Simulation summary

When SbTeSe4 (space group P-1, triclinic) (gap: HSE06, wavelength: 193, period: 100, width: 30, height: 150) is calculated with an index that was given by hand (remark: with an index that was given by hand), the wire-grid extinction ratio (ER) at λ = 193 nm is 16.3 dB, the optical transmission through the wire-grid polarizer (WGP) at 193 nm is 28 %, the refractive index n of the film at 193 nm is 1.37 and the film extinction coefficient at 193 nm is 1.97.
When Cu2MgSnTe4 (space group I-42m) is calculated with derived from AMSET without the carriers' screening of phonons (r2SCAN's bands fitted to HSE06's, with spin-orbit coupling), and from the phonons' Boltzmann equation (r2SCAN+rVV10), the maximum p-type thermoelectric figure of merit at 600 K (κ_L scaled from 300 K) is 0.516.
We ran r2SCAN on Mg2TaN3 (space group Cmc21, orthorhombic) and found that its static ε_r is 9.3.
When MgPtSn2 (space group Cmcm, orthorhombic) is calculated with r2SCAN, the formation energy from the elements is -0.41 eV per atom.
We ran r2SCAN on Cu2CdSiTe2S2 (space group Fmm2, orthorhombic) and found that its mass density is 5.23 g cm⁻³, its energy above the convex hull of competing phases is 77 meV atom⁻¹ and its E_coh is 3.38 eV per atom.
We ran r2SCAN on BaPt2Al (space group Pmmn, orthorhombic) and found that its volume is 23.7 Å³/atom.
When InGaSe3 (space group P61, hexagonal) is calculated with r2SCAN+rVV10 with independent particles and HSE06's gap, the polarization anisotropy of the absorption onset is 0.08 eV, the ion-clamped dielectric constant within the independent-particle approximation (IPA) is 6.92, the theoretical maximum solar cell efficiency for a film 500 nm thick is 13.3 % and the optical absorption coefficient α at 589 nm is 0.00 per μm.
We ran r2SCAN on SrNi5As3(131) (space group Cmcm, orthorhombic) (without spin polarization) and found that its surface energy σ is 1.23 J m⁻².